DFT results

crystal  case  method  density of states within about 0.2 eV of the Fermi level [states/eV per atom]  spin polarisation near the Fermi level [%]  largest spin moment on one atom [μB]
gamma-LiFeO2  (001) slab, 6.1 Å thick layer  DFT-LDA  0.483  -38.12  3.459